First-principles data

KBeAs (P6<sub>3</sub>/mmc, no. 194) by r2SCAN+rVV10 -> formation enthalpy -0.54 eV per atom
YBiO4 (Cmmm) by r2SCAN+rVV10 -> formation enthalpy -2.21 eV per atom
CdIn2Zr2S8 (C2221) by r2SCAN+rVV10 -> formation enthalpy -1.21 eV per atom
KNi<sub>10</sub>Ge<sub>5</sub> (P4/mmm, no. 123) by r2SCAN -> formation enthalpy -0.16 eV per atom
PdGe<sub>2</sub> (Cmce, no. 64) by PBEsol -> formation enthalpy -0.29 eV per atom
NaLiMgSnSe4 (P21) by r2SCAN+rVV10 -> formation enthalpy -1.06 eV per atom
V<sub>2</sub>Pt (Cmcm, no. 63) by r2SCAN -> formation enthalpy -0.43 eV per atom
ThZr2N4 (Cmcm) by HSE06 -> formation enthalpy -1.72 eV per atom
GaTiAsO<sub>6</sub> (P321, no. 150) by HSE06 -> formation enthalpy -2.06 eV per atom
Al2ZrTe4 (R3m) by rev-vdW-DF2 -> formation enthalpy -0.53 eV per atom
Au<sub>5</sub>Al<sub>6</sub>O<sub>12</sub> (Amm2, no. 38) by r2SCAN -> formation enthalpy -2.14 eV per atom
LiAlO<sub>2</sub> (lithium metaaluminate) (Fd-3m, no. 227) by r2SCAN -> formation enthalpy -2.96 eV per atom; vs measured: LiAlO2 (phase not stated): formation enthalpy = -1190 kJ/mol, or -3.083 eV/atom (298 K)